Computed values

[r2SCAN+rVV10 and r2SCAN] rhombohedral Ag3 S1 Se3 Ta1 (space group R3m): largest squared electromechanical coupling factor for thickness-shear vibration = 0.9 %, largest thin-film piezoelectric coefficient e_31,f = 0.08 C/m2, highest figure of merit for piezoelectric energy harvesting = 0.15 GPa
[r2SCAN] rhombohedral Cu3 F1 S3 Te1 (space group R3m): largest squared electromechanical coupling factor for thickness-shear vibration = 3.0 %, largest thin-film piezoelectric coefficient e_31,f = 0.36 C/m2, highest figure of merit for piezoelectric energy harvesting = 0.89 GPa
[r2SCAN] hexagonal Ba1 O9 Si3 Ti1 (space group P-6c2): largest squared electromechanical coupling factor for thickness-shear vibration = 0.0 %, largest thin-film piezoelectric coefficient e_31,f = 0.01 C/m2, highest figure of merit for piezoelectric energy harvesting = 0 GPa
[r2SCAN] orthorhombic platinum(IV) fluoride (PtF4) (space group Fdd2): largest squared electromechanical coupling factor for thickness-shear vibration = 1.4 %, largest thin-film piezoelectric coefficient e_31,f = 0.15 C/m2, highest figure of merit for piezoelectric energy harvesting = 0.7 GPa